First-principles data

## elementary step AlBr₂I* + * → AlBrI* + Br* on Al₃Ta(110) with Al termination
r²SCAN+rVV10//rev-vdW-DF2 results
remark: the same calculation in rev-vdW-DF2 missed its lab check
activation energy from the adsorbed reactant: 0.45 eV
ETS − E(gas-phase reactant): -2.18 eV

## CO₂* → CO* + O* on Mo(110) precovered with 10.7 O/nm², supercell area of 1.12 nm²
r²SCAN+rVV10//rev-vdW-DF2 results
remark: the same calculation in rev-vdW-DF2 missed its lab check on clean surfaces' barriers; the layer has a lower arrangement that the search missed
activation energy from the adsorbed reactant: 0.27 eV
reverse activation energy relative to the separately adsorbed products: 2.15 eV
change in apparent activation energy relative to the clean surface, both measured from the gas phase: 1.18 eV